formula  case  functional  remark  result
Si₄₀O₄₀N₁₈C₁₀H₁₄ model of amorphous SiOCN with 11 at.% hydrogen  reaction Si-O + H2O → Si-OH + H-O of one molecule with one Si-O bond, for one 1.68 Å Si–O bond selected for low transition-state energy, attacked Si coordinated by 2 O and 2 C, leaving O by 2 Si, Si–O–Si angle 133°  transition-state theory on r2SCAN+rVV10  not checked against measurements; the glass is a bond-switching model; the attacked bond doesn't fully break; no tunnelling or back reaction  log10(A/s⁻¹) at 25 °C (ZPE term included in A) 14.3; decadic logarithm of the rate coefficient in s⁻¹ for a molecule in the site neighbouring the bond at 400 °C 8.6; log10 per-bond rate (s⁻¹, equilibrated with 1 bar of gas, 400 °C) 1.9; log10(A/s⁻¹) at 400 °C (ZPE term included in A) 13.5; decadic logarithm of the rate coefficient in s⁻¹ for a molecule in the site neighbouring the bond at 900 °C 10.4; log10 per-bond rate (s⁻¹, equilibrated with 1 bar of gas, 900 °C) 3.2
amorphous carbon-doped silicon oxide (SiCOH) with a methyl/Si molar ratio of unity (represented by Si₂₂C₂₂O₃₃H₆₆)  reaction Si-CH3 + H2O → Si-OH + CH4 of one molecule with one Si-CH3 bond, attack on Si bonded to 3 O and 1 C, cleaving one typical 1.84 Å bond to C that carries 3 H and 1 Si, at 109°, 111° and 113° to that bond  transition-state theory on r2SCAN+rVV10  not checked against measurements; the glass is a bond-switching model; no tunnelling or back reaction  log10(A/s⁻¹) at 25 °C (ZPE term included in A) 15.0; decadic logarithm of the rate coefficient in s⁻¹ for a molecule in the site neighbouring the bond at 400 °C -1.1; log10 per-bond rate (s⁻¹, equilibrated with 1 bar of gas, 400 °C) -8.8; log10(A/s⁻¹) at 400 °C (ZPE term included in A) 13.6; decadic logarithm of the rate coefficient in s⁻¹ for a molecule in the site neighbouring the bond at 900 °C 4.7; log10 per-bond rate (s⁻¹, equilibrated with 1 bar of gas, 900 °C) -2.9
a-SiN:H with 20 at.% H (Si₄₄N₆₂H₂₆ model)  reaction Si-H + CH3OH → Si-OCH3 + H2 of one molecule with one Si-H bond, for a single site chosen for its low-energy transition state, bond length 1.47 Å, the Si under attack bound to 1 H and 3 N and the departing H to 1 Si  transition-state theory on r2SCAN+rVV10  not checked against measurements; the glass is a bond-switching model; no tunnelling or back reaction  log10(A/s⁻¹) at 900 °C (ZPE term included in A) 12.6
densified a-SiO₂  reaction Si-O + HF → Si-F + H-O of one molecule with one Si-O bond, one site chosen for a low-lying TS, d(Si–O) = 1.65 Å, ∠Si–O–Si = 123°, 4 O on the attacked Si, 2 Si on the leaving O  transition-state theory on r2SCAN+rVV10  not checked against measurements; the glass is a bond-switching model; no tunnelling or back reaction  log10(A/s⁻¹) at 900 °C (ZPE term included in A) 12.8
hydrogenated amorphous silicon carbonitride (a-SiCN:H, 39 at.% H, Si₃₆N₂₂C₂₈H₅₄ cell)  reaction Si-N + H2S → Si-SH + H-N of one molecule with one Si-N bond, single representative site, d(Si–N) = 1.75 Å, attacked Si coordination: 1 N + 3 C, leaving N coordination: 3 Si, ∠Si–N–Si = 119° and 143° to the breaking bond  transition-state theory on r2SCAN+rVV10  not checked against measurements; the glass is a bond-switching model; no tunnelling or back reaction  log10(A/s⁻¹) at 25 °C (ZPE term included in A) 13.2; decadic logarithm of the rate coefficient in s⁻¹ for a molecule in the site neighbouring the bond at 400 °C -4.0; log10 per-bond rate (s⁻¹, equilibrated with 1 bar of gas, 400 °C) -10.4; log10(A/s⁻¹) at 400 °C (ZPE term included in A) 12.5; decadic logarithm of the rate coefficient in s⁻¹ for a molecule in the site neighbouring the bond at 900 °C 2.8; log10 per-bond rate (s⁻¹, equilibrated with 1 bar of gas, 900 °C) -3.8
OSG network (SiCOH) of composition Si₃₂C₁₆O₄₈H₃₂ whose bridging units are 25% CH₂  reaction Si-C + H2O → Si-OH + H-C of one molecule with one Si-C bond, scission of one 1.87 Å bond chosen for its low-energy product, with 2 O and 2 C around the attacked silicon and 2 H and 2 Si around the leaving carbon, whose other bonds lie 107°, 111° and 116° from it  transition-state theory on r2SCAN+rVV10  not checked against measurements; the glass is a bond-switching model; no tunnelling or back reaction  log10(A/s⁻¹) at 25 °C (ZPE term included in A) 13.5; decadic logarithm of the rate coefficient in s⁻¹ for a molecule in the site neighbouring the bond at 400 °C -4.4; log10 per-bond rate (s⁻¹, equilibrated with 1 bar of gas, 400 °C) -7.3; log10(A/s⁻¹) at 400 °C (ZPE term included in A) 12.2; decadic logarithm of the rate coefficient in s⁻¹ for a molecule in the site neighbouring the bond at 900 °C 2.3; log10 per-bond rate (s⁻¹, equilibrated with 1 bar of gas, 900 °C) -1.8
BSG oxide with a 4:15 B-to-Si atomic ratio (simulation cell Si₃₀B₈O₇₂)  reaction Si-O + HF → Si-F + H-O of one molecule with one Si-O bond, attack on Si bonded to 4 O, cleaving one typical 1.61 Å bond to O that bridges 2 Si at 148°  transition-state theory on r2SCAN+rVV10  not checked against measurements; the glass is a bond-switching model; no tunnelling or back reaction  log10(A/s⁻¹) at 25 °C (ZPE term included in A) 12.6; decadic logarithm of the rate coefficient in s⁻¹ for a molecule in the site neighbouring the bond at 400 °C 1.6; log10 per-bond rate (s⁻¹, equilibrated with 1 bar of gas, 400 °C) -1.8; log10(A/s⁻¹) at 400 °C (ZPE term included in A) 11.9; decadic logarithm of the rate coefficient in s⁻¹ for a molecule in the site neighbouring the bond at 900 °C 5.8; log10 per-bond rate (s⁻¹, equilibrated with 1 bar of gas, 900 °C) 1.3
porous methylated silica glass (SiCOH) containing two CH3 groups per three Si (modeled by Si₂₇C₁₈O₄₅H₅₄)  reaction Si-O + HF → Si-F + H-O of one molecule with one Si-O bond, attack at Si bearing 3 O and 1 C, leaving O attached to 2 Si with a bond angle of 138°, at one 1.63 Å bond selected for a low-energy product  transition-state theory on r2SCAN+rVV10  not checked against measurements; the glass is a bond-switching model; the highest of 2 saddles; no tunnelling or back reaction  log10(A/s⁻¹) at 900 °C (ZPE term included in A) 12.0
Si₂N₂O with an amorphous structure  reaction Si-O + H2 → Si-H + H-O of one molecule with one Si-O bond, for one representative 1.64 Å Si–O bond, attacked Si coordinated by 1 O and 3 N, leaving O by 2 Si, Si–O–Si angle 157°  transition-state theory on r2SCAN+rVV10  not checked against measurements; a learned potential made the glass; no tunnelling or back reaction  log10(A/s⁻¹) at 25 °C (ZPE term included in A) 12.6; decadic logarithm of the rate coefficient in s⁻¹ for a molecule in the site neighbouring the bond at 400 °C -8.4; log10 per-bond rate (s⁻¹, equilibrated with 1 bar of gas, 400 °C) -15.1; log10(A/s⁻¹) at 400 °C (ZPE term included in A) 12.4; decadic logarithm of the rate coefficient in s⁻¹ for a molecule in the site neighbouring the bond at 900 °C 0.3; log10 per-bond rate (s⁻¹, equilibrated with 1 bar of gas, 900 °C) -5.8
B/P co-doped amorphous silica (3 B and 2 P per 14 Si, Si₂₈B₆P₄O₇₅ supercell)  reaction B-O + H2O → B-OH + H-O of one molecule with one B-O bond, attack on B with 3 O ligands, at one bond of length 1.37 Å selected for a low TS, leaving O attached to 1 B and 1 Si at 123° relative to the bond  transition-state theory on r2SCAN+rVV10  not checked against measurements; the glass is a bond-switching model; no tunnelling or back reaction  log10(A/s⁻¹) at 900 °C (ZPE term included in A) 13.9
Si₂₈B₂₄N₅₄C₈H₁₀ model of amorphous SiBCN with 8 at.% hydrogen  reaction B-N + NH3 → B-NH2 + H-N of one molecule with one B-N bond, for cleavage of one 1.51 Å bond chosen for its low final-state energy, with attack on B bound to 3 N and the leaving N bridging 1 B and 2 Si at 96° and 105° to the cleaved bond  transition-state theory on r2SCAN+rVV10  not checked against measurements; the glass is a bond-switching model; other bonds change too; the search may have missed a lower form; no tunnelling or back reaction  log10(A/s⁻¹) at 25 °C (ZPE term included in A) 11.4; log10(A/s⁻¹) at 400 °C (ZPE term included in A) 10.8; log10(A/s⁻¹) at 900 °C (ZPE term included in A) 10.5
amorphous organosilicate dielectric (SiCOH) averaging 0.33 methyl groups per silicon atom (simulated as Si₃₀C₁₀O₅₅H₃₀)  reaction Si-O + HCl → Si-Cl + H-O of one molecule with one Si-O bond, for one 1.65 Å Si–O bond selected for low transition-state energy, attacked Si coordinated by 3 O and 1 C, leaving O by 2 Si, Si–O–Si angle 122°  transition-state theory on r2SCAN+rVV10  not checked against measurements; the glass is a bond-switching model; rough, as the saddle's unstable mode wasn't resolved; no tunnelling or back reaction  log10(A/s⁻¹) at 25 °C (ZPE term included in A) 10.5; decadic logarithm of the rate coefficient in s⁻¹ for a molecule in the site neighbouring the bond at 400 °C 1.9; log10 per-bond rate (s⁻¹, equilibrated with 1 bar of gas, 400 °C) -1.7; log10(A/s⁻¹) at 400 °C (ZPE term included in A) 11.0; decadic logarithm of the rate coefficient in s⁻¹ for a molecule in the site neighbouring the bond at 900 °C 5.9; log10 per-bond rate (s⁻¹, equilibrated with 1 bar of gas, 900 °C) 1.3
hydrogenated amorphous silicon carbide (SiC:H) with 42% H (modelled as Si40C44H60)  reaction Si-C + H2O → Si-OH + H-C of one molecule with one Si-C bond, at one 1.86 Å bond picked as typical, with the attacked Si bonded to 1 H and 3 C, and the leaving C to 4 Si at angles of 95°, 104° and 109° to the bond  transition-state theory on r2SCAN+rVV10  not checked against measurements; the glass is a bond-switching model; no tunnelling or back reaction  log10(A/s⁻¹) at 25 °C (ZPE term included in A) 13.7; decadic logarithm of the rate coefficient in s⁻¹ for a molecule in the site neighbouring the bond at 400 °C -7.1; log10 per-bond rate (s⁻¹, equilibrated with 1 bar of gas, 400 °C) -12.5; log10(A/s⁻¹) at 400 °C (ZPE term included in A) 12.6; decadic logarithm of the rate coefficient in s⁻¹ for a molecule in the site neighbouring the bond at 900 °C 1.0; log10 per-bond rate (s⁻¹, equilibrated with 1 bar of gas, 900 °C) -4.9
silicon-rich hydrogenated amorphous silicon nitride (SiN:H) with 13% H (modelled as Si52N56H16)  reaction Si-H + HF → Si-F + H2 of one molecule with one Si-H bond, at one 1.48 Å bond picked as typical, with the attacked Si bonded to 1 H, 2 N and 1 Si, and the leaving H to 1 Si  transition-state theory on r2SCAN+rVV10  not checked against measurements; the glass is a bond-switching model; no tunnelling or back reaction  log10(A/s⁻¹) at 900 °C (ZPE term included in A) 13.0
Si₄O₅N₂ with an amorphous structure  reaction Si-N + HF → Si-F + H-N of one molecule with one Si-N bond, for one 1.62 Å Si–N bond selected for low transition-state energy, attacked Si coordinated by 3 N and 1 O, leaving N by 2 Si, Si–N–Si angle 142°  transition-state theory on r2SCAN+rVV10  not checked against measurements; a learned potential made the glass; the highest of 3 saddles; rough, as the saddle's unstable mode wasn't resolved; the attacked bond doesn't fully break; a higher saddle may lie on the way; no tunnelling or back reaction  log10(A/s⁻¹) at 900 °C (ZPE term included in A) 12.2